First-principles data

We ran DD-RSH-CAM on a vanadium-for-Y substitution in trigonal YOF (remark: less sure for a partly filled d or f shell; the carriers may be the host's own; a charge may not be stable; the host's gap may be too wide; this method missed its lab check) and found that its transition level (3-/4-) above E_v is 8.07 eV and its transition level (3-/4-) below E_c is 0.46 eV.
When a Mg interstitial in rock-salt PbSe in Fm-3m, No. 225 is calculated with r²SCAN+rVV10 with HSE06 band edges + a hydrogenic model with r²SCAN's band mass (remark: a lower state may be missing; spin-orbit coupling matters here, and is left out; this method missed its lab check), the double donor level (2+/+) above E_v is 0.72 eV, the double donor level (2+/+) below E_c is 0.00 eV, the donor level (+/0) above E_v is 0.72 eV and the donor ionization energy (+/0) is 0.00 eV.
We ran PBEsol on r²SCAN geometries on a single interstitial La atom in a-MgSiO3 (average of the lowest-energy sites of the cells) (remark: not checked against measurements; a learned potential made the glass; a charge between them is left out, as it didn't stay on the guest) and found that its transition level (3+/+) above E_v is 2.97 eV.
When the Al adatom adsorbed above the outer Se atomic plane of free-standing monolayer Janus 2H-WSSe is calculated with r²SCAN+rVV10 with spin–orbit coupling (remark: such values missed their lab check), the donor level (+/0) above E_v is 1.04 eV, the donor ionization energy (+/0) is 0.54 eV, the absolute (+1/0) transition level (vacuum level = 0) is -4.39 eV, the acceptor ionization energy (0/-) is 1.88 eV, the acceptor level (0/-) below E_c is -0.30 eV and the absolute (0/-1) transition level (vacuum level = 0) is -3.55 eV.
When an Au-for-Si substitution in 3C-SiC (total spin moment of 2 μB in the -1 charge state and 1 μB in the -2 charge state) is calculated with HSE06 (remark: the spin is unsure), the double acceptor level (-/2-) above E_v is 2.15 eV and the double acceptor level (-/2-) below E_c is 0.07 eV.
We ran HSE06 on a Cu-for-Al substitution in rhombohedral LaAlO3 in R-3c, No. 167 (total spin moment of 1 μB in the -1 charge state and 0 μB in the -2 charge state) and found that its double acceptor level (-/2-) above E_v is 4.27 eV and its double acceptor level (-/2-) below E_c is 1.19 eV.
We ran DD-RSH-CAM on a Ni-for-Zr substitution in t-ZrO2 (remark: less sure for a partly filled d or f shell; this method missed its lab check) and found that its transition level (+/2-) above E_v is 2.22 eV and its transition level (+/2-) below E_c is 4.42 eV.
When a Ta–Ga defect pair (Ta_Sn–Ga_Sn) in tetragonal rutile SnO2 (most stable geometry for each charge state) is calculated with HSE06 (remark: not checked against measurements), the donor level (+/0) above E_v is 0.34 eV, the pressure derivative of the (+1/0) level position above the valence-band maximum is -8 meV/GPa and the d(E_C − E_T)/dp, +1/0 level is 63 meV/GPa.